compound & system & method & remark & result \\
\hline
amorphous SiO2 with 4.1 OH per nm² & surface O atom (bonded to H and Si, and to Al of the adsorbate; donating an H bond to O; 0.9 Å below the adsorbate-free surface's top heavy atom) beside the adsorbed product of the step O-H* + AlMe2(OiPr) → O-AlMe(OiPr)* + CH4, coverage 0.69 per nm² & HSE06 ΔSCF on r2SCAN+rVV10 geometries & its lab check passed, but had no case like this; one small patch, and a learned potential made the glass; the surface is metastable, as it has a lower form; the product may have lower forms & O 1s BE (vs. E$_{vac}$ of the adsorbate-free surface, one-point calibration to experiment) 539.74 eV; O 1s chemical shift referenced to the substrate's own O 1s line 1.57 eV \\
clean m-HfO$_2$($\bar{1}$11) & surface O atom (bonded to 2 Hf, and to Si of the adsorbate; 0.1 Å above the adsorbate-free surface's top heavy atom) beside the adsorbed product of the step SiH2(NEt2)2 → SiH2(NEt2)* + NEt2*, at a coverage of 0.76/nm² & HSE06 ΔSCF on r2SCAN+rVV10 geometries & its lab check passed, but had no case like this; the product may have lower forms & O 1s BE (vs. E$_{vac}$ of the adsorbate-free surface, one-point calibration to experiment) 536.44 eV; O 1s chemical shift referenced to the substrate's own O 1s line 0.95 eV \\
bare wurtzite ZnO(10$\bar{1}$0) surface & O atom (in C2H3O2; bonded to C, and to Zn of the surface; one of 2 alike) of reacted acetic acid (split into C2H3O2 (on Zn) and H (on O)), at a coverage of 0.75/nm² & r2SCAN ΔSCF on r2SCAN+rVV10 geometries & other products may be lower & O 1s BE (vs. E$_{vac}$ of the adsorbate-free surface, one-point calibration to experiment) 537.00 eV; O 1s chemical shift referenced to the substrate's own O 1s line 1.53 eV; ΔBE_initial(O 1s) vs. substrate peak 0.16 eV; O 1s core-level shift from the substrate line (final-state part only) 1.37 eV \\
OH-terminated m-ZrO$_2$($\bar{1}$11) (4.5 bridging OH nm⁻²) & surface O atom (bonded to 3 Zr, and to Si of the adsorbate; 1.1 Å below the adsorbate-free surface's top heavy atom) beside intact adsorbed SiH4, at a coverage of 0.75/nm² & r2SCAN ΔSCF on r2SCAN+rVV10 geometries & its lab check passed, but had no case like this; a bond of the surface opens & O 1s BE (vs. E$_{vac}$ of the adsorbate-free surface, one-point calibration to experiment) 534.94 eV; O 1s chemical shift referenced to the substrate's own O 1s line 0.28 eV; ΔBE_initial(O 1s) vs. substrate peak 0.01 eV; O 1s core-level shift from the substrate line (final-state part only) 0.27 eV \\
Al$_2$O$_3$(0001) (α phase, clean surface) & surface O atom (bonded to 2 Al, and to Si of the adsorbate; 0.1 Å above the adsorbate-free surface's top heavy atom) beside reacted SiMe2Cl2 (split into C2H6ClSi (on O) and Cl (on Al)), at a coverage of 0.73/nm² & PBEsol ΔSCF on r2SCAN+rVV10 geometries & its lab check passed, but had no case like this; other products may be lower & O 1s BE (vs. E$_{vac}$ of the adsorbate-free surface, one-point calibration to experiment) 537.03 eV; O 1s chemical shift referenced to the substrate's own O 1s line 1.57 eV \\
Ir(111)-(2×2)-O (θ = 1/4, fcc sites) & surface O atom (bonded to Ir, and to Si of the adsorbate; 0.8 Å above the adsorbate-free surface's top heavy atom) beside reacted SiMe2Cl2 (split into C2H6ClSi (on Ir and O) and Cl (on Ir)), at a coverage of 0.98/nm² & RPBE ΔSCF on r2SCAN+rVV10 geometries & its lab check passed, but had no case like this; other products may be lower & BE(O 1s) relative to the Fermi edge with single-line experimental calibration 529.58 eV \\
2×1-reconstructed Ge(100) slab with both atoms of every dimer singly H-terminated & O atom (in OH; bonded to H, and to Ge of the surface) of reacted atomic O (turned into OH (with H from the slab, on Ge)), at a coverage of 0.78/nm² & r2SCAN ΔSCF on r2SCAN+rVV10 geometries & other products may be lower & O 1s BE (vs. E$_{vac}$ of the adsorbate-free surface, one-point calibration to experiment) 535.95 eV \\
bare Mo(110) & O atom (bonded to C and Ti, and to Mo of the surface; one of 4 alike) of intact adsorbed Ti(OMe)4, coverage 0.89 per nm² & r2SCAN ΔSCF on r2SCAN+rVV10 geometries & its lab check passed, but had no case like this & BE(O 1s) relative to the Fermi edge with single-line experimental calibration 531.55 eV \\
hydroxylated bixbyite In2O3(111), with 3.4 bridging OH per nm² & surface O atom (bonded to H and In, and to Ga of the adsorbate; 0.7 Å above the adsorbate-free surface's top heavy atom) beside the adsorbed product of the step O-H* + GaMe3 → O-GaMe2* + CH4, coverage 0.56 per nm² & r2SCAN ΔSCF on r2SCAN+rVV10 geometries & its lab check passed, but had no case like this; the product may have lower forms & O 1s BE (vs. E$_{vac}$ of the adsorbate-free surface, one-point calibration to experiment) 535.92 eV; O 1s chemical shift referenced to the substrate's own O 1s line 2.05 eV; ΔBE_initial(O 1s) vs. substrate peak 0.65 eV; O 1s core-level shift from the substrate line (final-state part only) 1.40 eV \\
pristine hexagonal La$_2$O$_3$(0001) & surface O atom (bonded to Mo of the adsorbate; 3.6 Å above the adsorbate-free surface's top heavy atom) beside reacted MoF6 (split into F5MoO (with O from the slab, on La) and F (on La)), at a coverage of 0.83/nm² & PBEsol ΔSCF on r2SCAN+rVV10 geometries & its lab check passed, but had no case like this; other products may be lower; a little less sure, as it converged slowly & O 1s BE (vs. E$_{vac}$ of the adsorbate-free surface, one-point calibration to experiment) 536.72 eV \\
a-Ta$_2$O$_5$ functionalized with OH at 4.7 groups/nm² & surface O atom (bonded to 2 Ta, and to Hf of the adsorbate; 2.9 Å below the adsorbate-free surface's top heavy atom) beside intact adsorbed HfCl4, at a coverage of 0.79/nm² & r2SCAN ΔSCF on r2SCAN+rVV10 geometries & its lab check passed, but had no case like this; one small patch, and a learned potential made the glass; the surface is metastable, as it has a lower form & O 1s BE (vs. E$_{vac}$ of the adsorbate-free surface, one-point calibration to experiment) 535.68 eV; O 1s chemical shift referenced to the substrate's own O 1s line 0.45 eV; ΔBE_initial(O 1s) vs. substrate peak 0.43 eV; O 1s core-level shift from the substrate line (final-state part only) 0.02 eV \\
β-Si$_3$N$_4$(0001) surface with 6.0 OH and 6.0 NH groups per nm² & surface O atom (bonded to Si, and to Ta of the adsorbate; accepting an H bond from N; level with the adsorbate-free surface's top heavy atom) beside intact adsorbed TaCl5, at a coverage of 0.67/nm² & PBEsol ΔSCF on r2SCAN+rVV10 geometries & its lab check passed, but had no case like this; the surface is metastable, as it has a lower form; a bond of the surface opens & O 1s BE (vs. E$_{vac}$ of the adsorbate-free surface, one-point calibration to experiment) 536.68 eV \\
Ru(0001), with a quarter layer of O in hcp hollows (2×2) & surface O atom (bonded to 3 Ru, and to Hf of the adsorbate; 0.1 Å above the adsorbate-free surface's top heavy atom) beside intact adsorbed Hf(NEtMe)4, coverage 0.57 per nm² & RPBE ΔSCF on r2SCAN+rVV10 geometries & its lab check passed, but had no case like this & BE(O 1s) relative to the Fermi edge with single-line experimental calibration 530.81 eV \\